Computed values

crystal  space group  method  result
Cu3TaTeSe2S  Cm  r²SCAN  11 component of the elastic stiffness tensor in Voigt notation 68.0 GPa; 12 component of the elastic stiffness tensor in Voigt notation 28.1 GPa; 13 component of the elastic stiffness tensor in Voigt notation 18.5 GPa; 22 component of the elastic stiffness tensor in Voigt notation 70.2 GPa; 23 component of the elastic stiffness tensor in Voigt notation 19.9 GPa; 33 component of the elastic stiffness tensor in Voigt notation 82.0 GPa
CaMg4S5  C2/m  r²SCAN  11 component of the elastic stiffness tensor in Voigt notation 144 GPa; 12 component of the elastic stiffness tensor in Voigt notation 38.9 GPa; 13 component of the elastic stiffness tensor in Voigt notation 41.5 GPa; 22 component of the elastic stiffness tensor in Voigt notation 144 GPa; 23 component of the elastic stiffness tensor in Voigt notation 40.4 GPa; 33 component of the elastic stiffness tensor in Voigt notation 138 GPa
Tl2CN2  P-1  r2SCAN+rVV10  24 component of the elastic stiffness tensor in Voigt notation 0.6 GPa; 25 component of the elastic stiffness tensor in Voigt notation 1.3 GPa; 26 component of the elastic stiffness tensor in Voigt notation 0.2 GPa; 34 component of the elastic stiffness tensor in Voigt notation -1.7 GPa; 35 component of the elastic stiffness tensor in Voigt notation -2.0 GPa; 36 component of the elastic stiffness tensor in Voigt notation -2.5 GPa
Nb4Cr2Si5  Ibam  r²SCAN  11 component of the elastic stiffness tensor in Voigt notation 322 GPa; 12 component of the elastic stiffness tensor in Voigt notation 125 GPa; 13 component of the elastic stiffness tensor in Voigt notation 76.3 GPa; 22 component of the elastic stiffness tensor in Voigt notation 366 GPa; 23 component of the elastic stiffness tensor in Voigt notation 64.3 GPa; 33 component of the elastic stiffness tensor in Voigt notation 342 GPa
Cd3O2Cl2  P21/c  r²SCAN  46 component of the elastic stiffness tensor in Voigt notation -0.4 GPa
Sr2Au2Sn  Immm  r²SCAN  44 component of the elastic stiffness tensor in Voigt notation 17.1 GPa; 55 component of the elastic stiffness tensor in Voigt notation 27.3 GPa; 66 component of the elastic stiffness tensor in Voigt notation 30.7 GPa
HfZr3O8  P1  r²SCAN  44 component of the elastic stiffness tensor in Voigt notation 86.2 GPa; 55 component of the elastic stiffness tensor in Voigt notation 125 GPa; 66 component of the elastic stiffness tensor in Voigt notation 88.5 GPa; 14 component of the elastic stiffness tensor in Voigt notation -1.3 GPa; 15 component of the elastic stiffness tensor in Voigt notation -2.0 GPa; 16 component of the elastic stiffness tensor in Voigt notation -2.8 GPa
Ta5Ru6Pt  Immm  r²SCAN  44 component of the elastic stiffness tensor in Voigt notation 111 GPa; 55 component of the elastic stiffness tensor in Voigt notation 130 GPa; 66 component of the elastic stiffness tensor in Voigt notation 99.9 GPa
Sr3GdRhO6  R-3c  r²SCAN  11 component of the elastic stiffness tensor in Voigt notation 182 GPa; 12 component of the elastic stiffness tensor in Voigt notation 75.7 GPa; 13 component of the elastic stiffness tensor in Voigt notation 71.1 GPa; 33 component of the elastic stiffness tensor in Voigt notation 265 GPa; 44 component of the elastic stiffness tensor in Voigt notation 69.1 GPa; 14 component of the elastic stiffness tensor in Voigt notation 10.4 GPa
Hf4ZnP  I422  r²SCAN  11 component of the elastic stiffness tensor in Voigt notation 220 GPa; 12 component of the elastic stiffness tensor in Voigt notation 103 GPa; 13 component of the elastic stiffness tensor in Voigt notation 86.6 GPa; 33 component of the elastic stiffness tensor in Voigt notation 247 GPa; 44 component of the elastic stiffness tensor in Voigt notation 101 GPa; 66 component of the elastic stiffness tensor in Voigt notation 80.9 GPa
ordered SrSe0.25S0.75  C2/m  r2SCAN+rVV10  11 component of the elastic stiffness tensor in Voigt notation 88.9 GPa; 12 component of the elastic stiffness tensor in Voigt notation 38.7 GPa; 13 component of the elastic stiffness tensor in Voigt notation 29.0 GPa; 22 component of the elastic stiffness tensor in Voigt notation 95.8 GPa; 23 component of the elastic stiffness tensor in Voigt notation 22.3 GPa; 33 component of the elastic stiffness tensor in Voigt notation 105 GPa
Y6AlS5  C2/m  r²SCAN  11 component of the elastic stiffness tensor in Voigt notation 151 GPa; 12 component of the elastic stiffness tensor in Voigt notation 42.6 GPa; 13 component of the elastic stiffness tensor in Voigt notation 58.7 GPa; 22 component of the elastic stiffness tensor in Voigt notation 151 GPa; 23 component of the elastic stiffness tensor in Voigt notation 59.3 GPa; 33 component of the elastic stiffness tensor in Voigt notation 133 GPa